| Compound | Case | Functional | Remark | Result |
|---|---|---|---|---|
| amorphous HfO2 with 6.7 OH per nm² | (cyclopentadienyl)tris(dimethylamido)hafnium adsorbed on a full inhibitor layer of trimethoxy(phenyl)silane (bound by SiPh(OMe)3 + H* → SiC8H11O2* + CH4O; 2.5 per nm²), 1.19 nm² cell | transition-state theory on ωB97M-V//r2SCAN+rVV10 | not checked against measurements; one patch of a glass that a learned potential made; with estimated vibrations | Arrhenius activation energy of molecular desorption at 250 °C 0.80 eV; log10(k_des/s⁻¹) for molecular desorption at 150 °C 9.6; log10(k_des/s⁻¹) for molecular desorption at 250 °C 11.4; log10(k_des/s⁻¹) for molecular desorption at 350 °C 12.6 |
| amorphous SiO2 with 4.1 OH per nm² | dicarbonyl(cyclopentadienyl)cobalt adsorbed on a full inhibitor layer of acetic acid (bound by AcOH + OH* → C2H3O2* + H2O; 3.4 per nm²), 1.45 nm² cell | transition-state theory on HSE06-D3(BJ)//r2SCAN+rVV10 | not checked against measurements; one patch of a glass that a learned potential made; the slab has a lower form; with estimated vibrations | Arrhenius activation energy of molecular desorption at 250 °C 0.55 eV; log10(k_des/s⁻¹) for molecular desorption at 150 °C 10.6; log10(k_des/s⁻¹) for molecular desorption at 250 °C 11.9; log10(k_des/s⁻¹) for molecular desorption at 350 °C 12.7 |
| bare TiN(100) | Mo(CO)6 adsorbed on a full inhibitor layer of bis(dimethylamino)dimethylsilane (bound by SiMe2(NMe2)2 → SiC4H12N* + C2H6N*; 1.1 per nm²), less one molecule per cell,, 1.78 nm² cell | transition-state theory on rev-vdW-DF2//r2SCAN+rVV10 | not checked against measurements; its electronic state is in doubt; with estimated vibrations | Arrhenius activation energy of molecular desorption at 250 °C 1.26 eV; log10(k_des/s⁻¹) for molecular desorption at 150 °C 3.9; log10(k_des/s⁻¹) for molecular desorption at 250 °C 6.8; log10(k_des/s⁻¹) for molecular desorption at 350 °C 8.7 |
| clean W(110) | bis(acetylacetonato)dioxomolybdenum adsorbed on a full inhibitor layer of (dimethylamino)trimethylsilane (bound by SiMe3(NMe2) → SiC5H14N* + ½ H2; 2.0 per nm²), A = 1.48 nm² per cell | transition-state theory on r2SCAN+rVV10 | not checked against measurements; the inhibitors move aside, over an unknown barrier; with estimated vibrations | Arrhenius activation energy of molecular desorption at 250 °C 2.81 eV; log10(A_des / s⁻¹) for molecular desorption at 250 °C 22.9; log10(k_des/s⁻¹) for molecular desorption at 150 °C -10.6; log10(k_des/s⁻¹) for molecular desorption at 250 °C -4.2; log10(k_des/s⁻¹) for molecular desorption at 350 °C 0.2 |